Simulation summary

| crystal | symmetry | method | result |
|---|---|---|---|
| BaCaCuGe3 | Fmmm | r²SCAN | formation energy -0.58 eV per atom |
| YHf2Zn9 | R-3m | r²SCAN | mean Bader charge (Y) 1.60 e; mean Bader charge (Hf) 1.18 e; mean Bader charge (Zn) -0.44 e |
| Y3CBi | Pm-3m | r²SCAN | mean Bader charge (Y) 1.51 e; mean Bader charge (C) -2.43 e; mean Bader charge (Bi) -2.09 e |
| Nb2Mn | I4/mmm | r²SCAN | electrons per atom (filled shells, Nb 4d) 4.2; band centre from the Fermi level (filled shells, Nb 4d) -2.39 eV; electrons per atom (filled shells, Mn 3d) 5.9; band centre from the Fermi level (filled shells, Mn 3d) -1.87 eV |